DFT results

4H-SiC (P6_3mc, no. 186), Ti_i center, 4H polytype, charge +1, spin 3/2, about C3v symmetry, nucleus: C with 4 Si at 1.86 to 1.89 Å, 3.94 Å from the atom with the most spin, mean of 3 alike
functional: DD-PBE0 on HSE06 geometries
A_iso(¹³C): 5.04 MHz
anisotropic ¹³C HFC A_aniso (A∥ = A_iso + 2A_aniso): 0.31 MHz
local spin population from Voronoi analysis: 0.009 electrons